PBEsol predicts that orthorhombic iron platinum (Imm2, #44) has an electronic DOS in a window of about ±0.2 eV centered on the Fermi energy of 0.802 states/eV per atom, a degree of spin polarisation around E_F of -35.37 % and a largest local magnetic moment (spin contribution) of 2.972 μB. Experiment gives FePt (chemically ordered) an ordered moment of 2.8 μB (for Fe, neutron diffraction).